DFT results

| compound | space group | functional | result |
|---|---|---|---|
| La3S4Y | Cmmm, no. 65 | PBEsol | density of states within about 0.2 eV of the Fermi level 0.506 states/eV per atom; shear modulus (Hill average) 43.39 GPa; Young's modulus (Hill average) 112.6 GPa; Poisson's ratio (Hill average) 0.297; longitudinal speed of sound in a polycrystal 5.175 km/s; transverse speed of sound in a polycrystal 2.778 km/s |
| AlAs3In3P | Cm, no. 8 | r²SCAN+D3(BJ)-ATM | energy of formation -0.42 eV/atom |
| CMgSc2Sn | P4/mmm, no. 123 | HSE06 | volume 18.0 Å³/atom |
| F4La2Se2Sr | I4/mmm, no. 139 | r²SCAN+D3(BJ) | static permittivity 13.5 |